{"formula": "Cs2Si2Te2Se3", "sg": "#198", "case": "temperature: 300", "xc": "Boltzmann equation in PET-MAD, on a structure that the potential relaxed and DFT didn't", "mean width of the phonons, as a share of their frequency, at 300 K by the Boltzmann equation in a learned potential [%]": 8.21}
{"formula": "Ag6Cd3As4S12", "sg": "#146", "case": "temperature: 300", "xc": "Boltzmann equation in PET-MAD, on a structure that the potential relaxed and DFT didn't", "mean width of the phonons, as a share of their frequency, at 300 K by the Boltzmann equation in a learned potential [%]": 11.32}
{"formula": "Cs2KBi", "sg": "#194", "case": "temperature: 300", "xc": "Boltzmann equation in PET-MAD, on a structure that the potential relaxed and DFT didn't", "mean width of the phonons, as a share of their frequency, at 300 K by the Boltzmann equation in a learned potential [%]": 9.13}
{"formula": "Sr3CuO4F", "sg": "#127", "case": "temperature: 300", "xc": "Boltzmann equation in PET-MAD, on a structure that the potential relaxed and DFT didn't", "mean width of the phonons, as a share of their frequency, at 300 K by the Boltzmann equation in a learned potential [%]": 14.67}
{"formula": "K3LiHf2O6", "sg": "#12", "case": "temperature: 300", "xc": "Boltzmann equation in PET-MAD, on a structure that the potential relaxed and DFT didn't", "mean width of the phonons, as a share of their frequency, at 300 K by the Boltzmann equation in a learned potential [%]": 25.34}
{"formula": "Mg3P2 (magnesium phosphide)", "sg": "#206", "case": "temperature: 300", "xc": "Boltzmann equation in PET-MAD, on a structure that the potential relaxed and DFT didn't", "mean width of the phonons, as a share of their frequency, at 300 K by the Boltzmann equation in a learned potential [%]": 1.05, "share of the lattice thermal conductivity that is tunnelling between modes at 300 K by the Boltzmann equation in a learned potential [%]": 10.33, "share of the heat-carrying phonons' scattering that is by four-phonon collisions at 300 K by the Boltzmann equation in a learned potential [%]": 3.3, "free path beyond which half of the heat is carried at 300 K by the Boltzmann equation in a learned potential [nm]": 61.9}
{"formula": "Zn2GeCl6", "sg": "#33", "case": "temperature: 300", "xc": "Boltzmann equation in PET-MAD, on a structure that the potential relaxed and DFT didn't", "mean width of the phonons, as a share of their frequency, at 300 K by the Boltzmann equation in a learned potential [%]": 12.28}
{"formula": "TlAgS", "sg": "#61", "case": "temperature: 300", "xc": "Boltzmann equation in PET-MAD, on a structure that the potential relaxed and DFT didn't", "mean width of the phonons, as a share of their frequency, at 300 K by the Boltzmann equation in a learned potential [%]": 11.50}
{"formula": "CsKCuAuO2", "sg": "P4/mmm", "case": "temperature: 300", "xc": "Boltzmann equation in PET-MAD, on a structure that the potential relaxed and DFT didn't", "mean width of the phonons, as a share of their frequency, at 300 K by the Boltzmann equation in a learned potential [%]": 18.30}
{"formula": "KBr (potassium bromide)", "sg": "#194", "case": "temperature: 300", "xc": "Boltzmann equation in PET-MAD, on a structure that the potential relaxed and DFT didn't", "mean width of the phonons, as a share of their frequency, at 300 K by the Boltzmann equation in a learned potential [%]": 5.20}
{"formula": "CsAgZnTe2", "sg": "#62", "case": "temperature: 300", "xc": "Boltzmann equation in PET-MAD, on a structure that the potential relaxed and DFT didn't", "mean width of the phonons, as a share of their frequency, at 300 K by the Boltzmann equation in a learned potential [%]": 10.67}
{"formula": "NaGaSCl2", "sg": "C2/c", "case": "temperature: 300", "xc": "Boltzmann equation in PET-MAD, on a structure that the potential relaxed and DFT didn't", "mean width of the phonons, as a share of their frequency, at 300 K by the Boltzmann equation in a learned potential [%]": 8.00}
{"formula": "BaGaON", "sg": "Pbca", "case": "temperature: 300", "xc": "Boltzmann equation in PET-MAD, on a structure that the potential relaxed and DFT didn't", "mean width of the phonons, as a share of their frequency, at 300 K by the Boltzmann equation in a learned potential [%]": 10.07}
{"formula": "BaCr2VO6", "sg": "Cmc21", "case": "temperature: 300", "xc": "Boltzmann equation in PET-OMat, on a structure that the potential relaxed and DFT didn't", "mean width of the phonons, as a share of their frequency, at 300 K by the Boltzmann equation in a learned potential [%]": 1.62, "share of the lattice thermal conductivity that is tunnelling between modes at 300 K by the Boltzmann equation in a learned potential [%]": 7.97, "share of the heat-carrying phonons' scattering that is by four-phonon collisions at 300 K by the Boltzmann equation in a learned potential [%]": 5.6, "free path beyond which half of the heat is carried at 300 K by the Boltzmann equation in a learned potential [nm]": 10.4}
{"formula": "Mn2AlHfSiN5", "sg": "#4", "case": "temperature: 300, grain: 20", "xc": "Boltzmann equation in PET-OMat, on a structure that the potential relaxed and DFT didn't", "mean width of the phonons, as a share of their frequency, at 300 K by the Boltzmann equation in a learned potential [%]": 0.93, "share of the lattice thermal conductivity that is tunnelling between modes at 300 K by the Boltzmann equation in a learned potential [%]": 1.20, "share of the heat-carrying phonons' scattering that is by four-phonon collisions at 300 K by the Boltzmann equation in a learned potential [%]": 5.2, "free path beyond which half of the heat is carried at 300 K by the Boltzmann equation in a learned potential [nm]": 115.4}
{"formula": "KBaZnGaO4", "sg": "#29", "case": "temperature: 300", "xc": "Boltzmann equation in PET-MAD, on a structure that the potential relaxed and DFT didn't", "mean width of the phonons, as a share of their frequency, at 300 K by the Boltzmann equation in a learned potential [%]": 13.18}
{"formula": "Zn2PI", "sg": "#61", "case": "temperature: 300", "xc": "Boltzmann equation in PET-MAD, on a structure that the potential relaxed and DFT didn't", "mean width of the phonons, as a share of their frequency, at 300 K by the Boltzmann equation in a learned potential [%]": 16.82}
{"formula": "Tl2SeS", "sg": "#127", "case": "temperature: 300", "xc": "Boltzmann equation in PET-MAD, on a structure that the potential relaxed and DFT didn't", "mean width of the phonons, as a share of their frequency, at 300 K by the Boltzmann equation in a learned potential [%]": 19.05}
{"formula": "Zn2NF", "sg": "I-42d", "case": "temperature: 300", "xc": "Boltzmann equation in PET-OMat, on a structure that the potential relaxed and DFT didn't", "mean width of the phonons, as a share of their frequency, at 300 K by the Boltzmann equation in a learned potential [%]": 64.04}
{"formula": "RbSiH3", "sg": "R3m", "case": "temperature: 300", "xc": "Boltzmann equation in PET-MAD, on a structure that the potential relaxed and DFT didn't", "mean width of the phonons, as a share of their frequency, at 300 K by the Boltzmann equation in a learned potential [%]": 87.00}
{"formula": "TlCuO", "sg": "#88", "case": "temperature: 300", "xc": "Boltzmann equation in PET-MAD, on a structure that the potential relaxed and DFT didn't", "mean width of the phonons, as a share of their frequency, at 300 K by the Boltzmann equation in a learned potential [%]": 9.56}
{"formula": "Tl2Pb2O3", "sg": "#14", "case": "temperature: 300", "xc": "Boltzmann equation in PET-MAD, on a structure that the potential relaxed and DFT didn't", "mean width of the phonons, as a share of their frequency, at 300 K by the Boltzmann equation in a learned potential [%]": 10.00}
{"formula": "TlSbS2 (thallium antimony sulfide)", "sg": "#2", "case": "temperature: 300", "xc": "Boltzmann equation in PET-MAD, on a structure that the potential relaxed and DFT didn't", "mean width of the phonons, as a share of their frequency, at 300 K by the Boltzmann equation in a learned potential [%]": 9.34}
{"formula": "Pb2Zn4O7", "sg": "#33", "case": "temperature: 300", "xc": "Boltzmann equation in PET-MAD, on a structure that the potential relaxed and DFT didn't", "mean width of the phonons, as a share of their frequency, at 300 K by the Boltzmann equation in a learned potential [%]": 9.75}